Calculated properties

We ran ωB97M-V//ωB97X-D3(BJ) on the gas-phase dissociative ionization e⁻ + (SiH3)2O → SiH2(OSiH3)⁺ + H + 2 e⁻ (remark: not checked against measurements) and found that its thermochemical threshold energy at 0 K is 10.91 eV.
We ran r2SCAN+rVV10 on a Si dangling bond (backed by two Si and one Ge, a model of the Pb1 centre) near the interface of SiO$_{2}$ on strained Si$_{0.75}$Ge$_{0.25}$(001), lattice-matched in-plane to Si (1.0 Å into the Si0.75Ge0.25 from interface 1, total charge 0, reaction: Si-H + H2O → Si-OH + H2) (remark: one path at one site in one model; the products have a lower arrangement; not checked against measurements) and found that its energy of the final state relative to the neutral passivated site alone and H2O in the gas is 0.18 eV.
We ran DD-RSH-CAM on Na at the Hf position (Na$_\text{Hf}$) in ordered Hf$_{0.5}$Zr$_{0.5}$O$_{2}$ [No. 2] (ordered alloy) and found that its distance from the Na atom to its nearest neighbour, O (charge +1) is 2.04 Å, its displacement of the Na atom from the lattice site (charge +1) is 0.65 Å, its distance from the Na atom to its nearest neighbour, O (charge 0) is 2.15 Å, its displacement of the Na atom from the lattice site (charge 0) is 0.29 Å, its distance from the Na atom to its nearest neighbour, O (charge -1) is 2.21 Å and its displacement of the Na atom from the lattice site (charge -1) is 0.18 Å.
When a Zn atom (bonded to 5 O; 3.92 Å from the defect) at interstitial H (charge -1; as H on metal; nearest metals Zn at 1.8 Å, Ga at 1.8 Å, In at 2.1 Å, In at 2.7 Å and Zn at 3.1 Å) in amorphous InGaZnO4 is calculated with LAK on r2SCAN geometries (remark: such values missed their lab check; a learned potential made the glass; usually not the lowest form at this charge), the quadrupole coupling C_Q of ⁶⁷Zn is 29.5 MHz.
When the reaction Ge2H6 → Ge2H5* + H* (with the H going to the surface's N, opening one of the surface's Si-N bonds) on a-Si$_{3}$N$_{4}$ slab terminated by NH$_{2}$ (4.3 nm⁻²) and NH (4.3 nm⁻²) (1.16 nm² of surface per supercell) is calculated with rev-vdW-DF2//r2SCAN+rVV10 (remark: not checked against measurements; its edge-sharing tetrahedra may be unusually reactive; one patch of a glass that a learned potential made; the slab has a lower form), the reaction energy (from the separated reactants to the adsorbed products) is -0.08 eV.
When a Zn atom (bonded to 4 O; 2.56 Å from the defect) at interstitial H (charge +1; as a hydroxyl; nearest metals Zn at 2.4 Å, Zn at 2.4 Å, Zn at 2.6 Å, Zn at 2.8 Å and Zn at 2.8 Å) in amorphous gallium-zinc oxide (1:5 Ga:Zn) is calculated with HSE06 on r2SCAN geometries (remark: such values missed their lab check; a learned potential made the glass; includes a lasting rearrangement of the glass), the quadrupole coupling C_Q of ⁶⁷Zn is -23.2 MHz.
We ran rev-vdW-DF2//r2SCAN+rVV10 on acetone adsorbed on Si0.5Ge0.5(100)-(2×1), with one H on each dimer atom (coverage 0.82 per nm², reacted: C3H7O (with H from the surface, on Si)) (remark: not checked against measurements; one random arrangement of the alloy; other products may be lower) and found that its reactive adsorption energy from the gas (negative if exothermic) is -1.65 eV.
When the first intermediate in the aqueous cleavage of the Si-O bond of Si(NH2)(OH)2-OSiH3 (a cluster model of silicon oxynitride) by HF (3 further explicit waters, etchant at 1 mol/L, associative path; at this point: adduct) is calculated with B3LYP-D4/C-PCM, the Si-O distance (bond to the leaving group) is 1.658 Å, the Si-F distance (new bond) is 1.714 Å and the angle between the new bond and the bond to the leaving group is 93 degrees.
We ran RPBE//rev-vdW-DF2 on the elementary step CH$_{3}$C(O)CCHC(CCH)CH(CH)CH$_{2}$* + O* → CH$_{3}$C(O)CCHC(CCH)CH(C)CH$_{2}$* + OH* on Ru(10$\bar{1}$5) and found that its activation barrier from the separately adsorbed reactants is 1.57 eV.
When gaseous Zr(OMe)4 (name: tetramethoxozirconium) is calculated with ωB97M-V//ωB97X-D3(BJ) (remark: the ion is at best metastable), the Zr 4d share of the extra electron's orbital in the relaxed anion is 60 %, the Zr 5s share of the extra electron's orbital in the relaxed anion is 31 %, the O 2p share of the extra electron's orbital in the relaxed anion is 5 % and the root-mean-square radius of the extra electron's orbital in the relaxed anion is 2.0 Å.
We ran RPBE on rescaled PBEsol geometries on brittle cleavage along a (0001) sheet of Li solutes occupying Co lattice sites in Co [No. 194] (Li coverage 4.78 atoms nm⁻² or 1 per 4 primitive 1×1 cells, no net cell charge, cleavage through a 1.98 Å interlayer gap) (remark: not checked against measurements) and found that its change in the rigid work of separation per Li atom (from the pure crystal's) is -0.41 eV, its peak traction (in rigid separation, estimated at PBEsol's peak opening) is 26.0 GPa and its relative change in the peak traction (from the pure crystal's, estimated at PBEsol's peak opening) is -10.0 %.
When anatase TiO2 with 1 Zn for Ti and 2 F for O in 8 formula units (lowest arrangement found, stress-free, space group P-42m) is calculated with r2SCAN+rVV10 (remark: not checked against measurements), the effective coordination number of Zn is 5.5, the largest displacement of Zn from its ideal site is 0.00 Å, the largest displacement of O from its ideal site is 0.12 Å and the largest displacement of F from its ideal site is 0.24 Å.
When anatase TiO2 with 1 Ga for Ti and 1 P for Ti in 16 formula units (lowest arrangement found, stress-free, space group P1, the ideal anatase cell's axes a ≤ b) is calculated with PBEsol (remark: the same calculation in r2SCAN+rVV10 missed its lab check; the cell is polar, so this may be a frozen ferroelectric's response), the soft-mode frequency along a is 247 cm-1, the soft-mode frequency along b is 147 cm-1, the soft-mode frequency along c is 299 cm-1, the soft-mode share of the ionic permittivity along a is 0.17, the soft-mode share of the ionic permittivity along b is 0.11 and the soft-mode share of the ionic permittivity along c is 0.10.
When the reactant complex of the gas-phase reaction Ru(EtCp)(dmpd) + Si(OH)(NH2)3 → Ru(OSi(NH2)3)(dmpd) + EtCpH (singlet; second reactant: a molecular model of a silanol on nitride; surface modeled: silicon nitride; EtCpH: 1-ethylcyclopentadiene, dmpd: 2,4-dimethylpentadienyl) is calculated with PW6B95-D3(BJ)//ωB97X-D3(BJ) (remark: not checked against measurements), the enthalpy at 298 K relative to the separated reactants is -35.1 kJ/mol.
When a bilayer of H-MoSTe (S-Mo-Te from the bottom) on MoSe2 midway between AbA BcB and AbA CaC stacking (sites lettered from the bottom, anions in capitals, strained to a common lattice) is calculated with LDA (remark: not checked against measurements), the energy relative to AbA BcB stacking is 28.82 meV per unit cell, the interlayer spacing between the facing atomic planes is 3.037 Å and the electrostatic potential step (vacuum above minus below) is 1323.9 mV.
When the band of the symmetric C-H stretch of CH3 bonded to Si (3 modes per cell) at the reacting site after the step SiMe3(NMe2) → SiMe3* + NMe2* on pristine Si(100) in the p(2×2) asymmetric-dimer structure (computational cell 1.2 nm² in area) is calculated with rev-vdW-DF2 (remark: the product may have lower forms), the mean length of the stretching bonds is 1.104 Å.